First-principles data

| compound | space group | method | remark | result |
|---|---|---|---|---|
| Mn₃SnB | No. 221 | r²SCAN | with spin-orbit coupling | energy above competing phases 101 meV/atom |
| Hf₃Nb₂Fe₅Sb₅ | No. 44 | r²SCAN | with spin-orbit coupling | energy above competing phases 63 meV/atom |
| Ta₂VN₅ | No. 36 | r²SCAN | - | energy above competing phases 112 meV/atom |
| BiCrBPTe₆ | No. 2 | r2SCAN+rVV10 | - | energy above competing phases 95 meV/atom |
| Sr₂Y₂O₅ | No. 55 | r²SCAN | - | energy above competing phases 48 meV/atom; cohesive energy 6.33 eV/atom |
| LaAsSe | C2/m | r2SCAN+rVV10 | - | energy above competing phases -76 meV/atom |
| Ni₃InIO₈ | No. 166 | r2SCAN+U | - | energy above competing phases 182 meV/atom |
| Ra₂PtO₂ | No. 139 | r²SCAN | with spin-orbit coupling | energy above competing phases 41 meV/atom |
| VAsO5 | P1 | r²SCAN | - | energy above competing phases 291 meV/atom |
| KBaNbMoO6 | Fddd | r²SCAN | - | energy above competing phases 0 meV/atom; states at Fermi level 0.11 per eV per atom |
| Fr₄Sr₃CaBi₄ | No. 6 | r2SCAN+rVV10 | - | energy above competing phases 32 meV/atom |
| BiInWSe5 | P-1 | r2SCAN+rVV10 | - | energy above competing phases 39 meV/atom; cohesive energy 3.93 eV/atom; states at Fermi level 0.03 per eV per atom |
| YZnGaO₄ | No. 2 | r²SCAN | - | energy above competing phases 50 meV/atom; cohesive energy 5.41 eV/atom |
| Cu₈Al₄CrGeO₁₄ | No. 8 | r2SCAN+U | - | energy above competing phases 21 meV/atom |
| Sr₂MnOS₃ | No. 1 | r²SCAN | - | energy above competing phases 53 meV/atom |
| Cd₃IrO₆ | No. 163 | r²SCAN | - | energy above competing phases 38 meV/atom |
| VSi₁₉CN₂₉H₁₀ | No. 1 | r²SCAN | - | energy above competing phases 76 meV/atom |
| TlRuO₃ | No. 148 | r²SCAN | - | energy above competing phases -6 meV/atom |
| CoScZrO₅ | No. 2 | r2SCAN+U | - | energy above competing phases 27 meV/atom |
| La₃Si₃Sb | No. 63 | r²SCAN | - | energy above competing phases 53 meV/atom; cohesive energy 4.98 eV/atom; states at Fermi level 0.43 per eV per atom |
| Na₄AlNH₄ | No. 156 | r2SCAN+rVV10 | - | energy above competing phases 30 meV/atom |
| AgZn3ScSe5 | P3m1 | r2SCAN+rVV10 | - | energy above competing phases 21 meV/atom |
| Rb₅K₄Pt₂C₄I₅ | No. 12 | r2SCAN+rVV10 | - | energy above competing phases 35 meV/atom |
| CaFeRuO₄ | No. 14 | r2SCAN+U | - | energy above competing phases 59 meV/atom |